Calculated properties

We ran hybrid DFT (HSE06) on Ca_i in Si (charge +1, spin 1/2, about C3v symmetry, nucleus: Ca with 10 Si at 2.55 to 2.83 Å, part of the defect and with the most spin) (remark: probably depends on the cell's size) and found that its ⁴³Ca quadrupolar coupling constant CQ is 0.34 MHz, its electric field gradient asymmetry parameter is 0.00, its N↑ − N↓ in the atom's Voronoi cell is 0.072 electrons, its net s-electron spin within the atom's projector augmented-wave sphere is 0.002 electrons and its Nd↑ − Nd↓ in the atom's PAW sphere is 0.047 electrons.
When Ca on In's site in bixbyite In2O3 (Ia-3) (charge +1, spin 1, on the In site with 6 O at a mean 2.18 Å, about Ci symmetry, nucleus: Ca with 6 O at 2.28 to 2.37 Å, part of the defect, 2.37 Å from the atom with the most spin) is calculated with r2SCAN on HSE06 geometries (remark: a lower, rearranged state exists), the ⁴³Ca quadrupolar coupling constant CQ is -4.42 MHz and the N↑ − N↓ in the atom's Voronoi cell is -0.007 electrons.